DFT results

We ran ωB97X-D3(BJ) on gaseous (SiMeCl2)2⁺ (doublet, cation of: 1,1,2,2-tetrachloro-1,2-dimethyldisilane) and found that its E_ZPE is 2.248 eV.

When the reaction Ni(iPr-dad)* + O* → Ni(CH3CH(CH3)NCHCHNC(CH3)CH3)* + OH* on Ni(111) (iPr-dad: 1,4-diisopropyl-1,4-diazabutadiene) is calculated with harmonic transition-state theory on rev-vdW-DF2 (remark: this method missed its lab check on barriers), the log10 of the forward rate constant in site⁻¹ s⁻¹ at 200 °C and unit coverages is 4.7, the log10 of the forward rate constant in site⁻¹ s⁻¹ at 300 °C and unit coverages is 6.1, the log10 of the forward rate constant in site⁻¹ s⁻¹ at 400 °C and unit coverages is 7.2 and the log10 of the reverse rate constant in s⁻¹ at 300 °C, per site at unit coverages is 6.5.